Calculated properties

La2OSe2 (Ibam) / r2SCAN shifted to the HSE06 gap / theoretical absorption threshold measured from the band-gap energy 1.14 eV / direct absorption edge (α = 10 μm⁻¹) 3.65 eV / absorption coefficient at 589 nm from direct transitions 0.19 per μm / ideal PCE at 0.5 μm absorber thickness (direct transitions only) 8.2 %
Na3AgO2 (Ibam) / r2SCAN shifted to the HSE06 gap / theoretical absorption threshold measured from the band-gap energy 0.93 eV / direct absorption edge (α = 10 μm⁻¹) 4.03 eV / absorption coefficient at 589 nm from direct transitions 0.00 per μm / ideal PCE at 0.5 μm absorber thickness (direct transitions only) 4.4 %